DFT results

CF3COOH adsorbed on Mo(110), with half a layer of O in threefold hollows (2×1), coverage 0.89 per nm², intact
functional: r²SCAN+rVV10
remark: at best metastable, as a reacted form is lower in r2SCAN+rVV10
minimum O-Mo distance between adsorbate O and surface Mo: 2.26 Å
shortest H···O hydrogen-bond distance in O-H···O, adsorbate as donor: 1.38 Å
largest O-H bond length change, adsorbed minus free molecule: 0.116 Å
largest C-O bond length change, adsorbed minus free molecule: -0.066 Å
largest C-F bond length change, adsorbed minus free molecule: -0.010 Å